Calculated properties

MS-B86bl gives 3C-AlN a theoretical largest Eg near the Fermi energy of 3.593 eV and a theoretical E_gap (HOMO-LUMO) of 3.593 eV. In the lab, AlN (F-43m) shows a band gap of 5.34 eV (zincblende).